Computed values

| formula | symmetry | case | method | remark | result |
|---|---|---|---|---|---|
| rhombohedral beta-CCuNS | - | P substitutional on S | r2SCAN with HSE06 band edges | - | (0/-1) thermodynamic transition level above the valence band edge 1.15 eV; (0/-1) thermodynamic transition level below the conduction band edge 2.27 eV |
| K2Te3 | Pnma | As on Te's site, site 4c at 0.38 0.25 0.19, in the growth that favours it most | r2SCAN+rVV10 with HSE06 band edges | further charges may be stable | energy of defect formation with the Fermi level at the gap centre 0.48 eV |
| NbS | P-6m2, no. 187 | isolated Ni solute atom | DFT (r2SCAN) | it replaces S | enthalpy of dissolution per solute atom at saturation -0.30 eV; volume change ΔV -1.0 Å³ per solute atom |
| (11-2) As3La6PS2 surface | C2/m, no. 12 | As3La6PS2 termination above As3La6PS2 | r2SCAN+rVV10 | - | out-of-plane displacement of outer lanthanum atoms (positive away from the slab centre) -0.11 Å; out-of-plane displacement of outer arsenic atoms (positive away from the slab centre) 0.05 Å; out-of-plane displacement of outer sulfur atoms (positive away from the slab centre) -0.02 Å; out-of-plane displacement of outer phosphorus atoms (positive away from the slab centre) 0.00 Å |